First-principles data

rev-vdW-DF2 predicts that CH3CH(CH3)NCHCH3 adsorbate on Al/Cu-terminated η2-CuAl(001) slab (axes b < c < a) has a minimum bond length from adsorbed-species carbon to surface aluminum of 2.08 angstrom, a minimum bond length from adsorbed-species nitrogen to surface aluminum of 2.01 angstrom, a C–C bond length in the adsorbate of 1.53 angstrom and an adsorbate C–N bond length of 1.51 angstrom.